DFT results

Formula  Space group  System  experiment  Functional  Remark  CBM depth below vacuum [eV]
RbF  Fm-3m  (001) surface, 16.4 Å film  -  HSE06@PBE  -  0.62
SnSSe  -  sheet  -  GGA-PBEsol  doubtful  5.39
cubic NaI (sodium iodide)  Fm-3m  (110) slab, 9.0 Å thick layer  NaI (Fm-3m): electron affinity 1.5 eV  GGA-PBE  -  2.38
In5GaSe6  -  sheet  -  PBE+D3(BJ)  doubtful  4.26
β-Ga2O3  C2/m  (110) surface, 9.0 Å film  Ga2O3 (C2/m): electron affinity 4 eV (approximate)  GGA-PBE  -  4.99
alpha-lead(II) fluoride  Pnma  (001) slab, 3.8 Å thick layer  -  HSE06@PBE  -  1.89
chalcopyrite BeSnAs2  I-42d  (110) surface, 15.8 Å film  -  r2SCAN+rVV10  -  4.57
wurtzite magnesium selenide  -  (11-20) slab, 10.5 Å thick layer  -  optB88-vdW  -  3.44
orthorhombic Ge$_2$NI  Pmn2$_1$  sheet, layer count 2  -  HSE06@PBE  -  4.07
orthorhombic ordered Hf$_{0.5}$Zr$_{0.5}$O$_2$  Cmmm  (010) slab, 13.8 Å thick layer  -  GGA-PBE  -  3.84
orthorhombic ordered Mg$_{0.5}$Zn$_{0.5}$O  Pmc2$_1$  (010) slab, 11.2 Å thick layer  -  optB86b-vdW  -  3.58
trigonal ordered Al$_{0.5}$Ga$_{0.5}$N  P3m1  (11-20) slab, 6.3 Å thick layer  -  GGA-PBE  -  3.53
trigonal SiGe$_5$C$_6$  P31m  (10-10) slab, 14.3 Å thick layer  -  GGA-PBEsol  -  4.22
trigonal Bi$_2$SrO$_6$  P-31m  (11-20) slab, 5.6 Å thick layer  -  LDA  -  6.36
Al2PSb  P3m1  (11-20) surface, 12.3 Å film  -  LAK  -  3.70
trigonal ordered AlP$_{0.5}$As$_{0.5}$  P3m1  (11-20) slab, 11.9 Å thick layer  -  r²SCAN  -  3.80